Calculated properties

1. α-AlH3: r2SCAN density 1.50 g/cm³, energy above competing phases -72 meV/atom, cohesive energy 2.72 eV/atom; vs experiment: density 1.477 g/cm³ (α), cohesive energy 2.67 eV per atom
2. Zn2ZrON2 (No. 156): HSE06+D3 formation energy -1.21 eV/atom
3. rocksalt LaSe, (100) surface: r²SCAN+rVV10 work function 2.42 eV
4. cubic perovskite KMgF3: r2SCAN computed band gap 8.30 eV